DFT results

In2O3-SiO2-ZnO glass (27.5 mol% SiO2 and 27.5 mol% ZnO, balance In2O3) was studied in r2SCAN meta-GGA (remark: a learned potential made the glass), where its static dielectric constant equals 13.416.
Within r2SCAN meta-GGA, ZrO2-BaO-Ta2O5-Al2O3 glass (33.7 mol% BaO, 13.4 mol% Ta2O5 and 2.9 mol% Al2O3, balance ZrO2) (remark: a learned potential made the glass) is found to have a static dielectric constant of 17.242.
Within r2SCAN meta-GGA, Se45Sb30As18Ge7 glass (remark: a learned potential made the glass) is found to have a static dielectric constant of 21.312.
amorphous Si76Zr24 oxynitride with 76% N was studied in r2SCAN meta-GGA (remark: a learned potential made the glass), where its static dielectric constant equals 12.509.
SnO2-Ga2O3-GeO2 glass (22.6 mol% GeO2 and 13 mol% Ga2O3, balance SnO2) was studied in r2SCAN meta-GGA (remark: a learned potential made the glass), where its static dielectric constant equals 13.799.
Al2O3-HfO2-Nb2O5 glass (46.2 mol% HfO2 and 5.4 mol% Nb2O5, balance Al2O3) was studied in r2SCAN meta-GGA (remark: a learned potential made the glass), where its static dielectric constant equals 13.004.
TiO2-PbO-Nb2O5-SiO2 glass (31.1 mol% PbO, 21.1 mol% SiO2 and 11.1 mol% Nb2O5, balance TiO2) was studied in r2SCAN meta-GGA (remark: a learned potential made the glass), where its static dielectric constant equals 19.886.
Within r2SCAN meta-GGA, Se39S33Ge28 glass (remark: a learned potential made the glass) is found to have a static dielectric constant of 6.618.
La2O3-Ta2O5 glass (50 mol% Ta2O5, balance La2O3) was studied in r2SCAN meta-GGA (remark: a learned potential made the glass), where its static dielectric constant equals 20.673.
Within r2SCAN meta-GGA, Se53Ge23S13Sb11 glass (remark: a learned potential made the glass) is found to have a static dielectric constant of 9.398.
Si0.84Ti0.16O2 glass was studied in r2SCAN meta-GGA (remark: a learned potential made the glass), where its static dielectric constant equals 4.524.
Within r2SCAN meta-GGA, Al0.47Y0.27Si0.26O0.97N0.44 glass (remark: a learned potential made the glass) is found to have a static dielectric constant of 11.362.